DFT results

[DFT-r2SCAN] a-InGaZnO4 (low density, 5.24 g/cc), O atom (bonded to 1 Ga and 2 Zn; 3.80 Å from the defect) at interstitial H (charge -1; as H on metal; nearest metals Ga at 1.6 Å, Zn at 2.4 Å, Zn at 2.4 Å, Zn at 2.8 Å and In at 3.0 Å) (remark: not checked against measurements; a learned potential made the glass; usually not the lowest form at this charge; without the cell's charged background, about 0.2 eV higher per unit of positive charge; with the core hole its sign may differ): initial-state chemical shift of the O 1s binding energy from its mean in the defect-free film = -0.27 eV, initial-state O 1s core-level binding energy shift relative to the same atom in the defect-free structure = -0.07 eV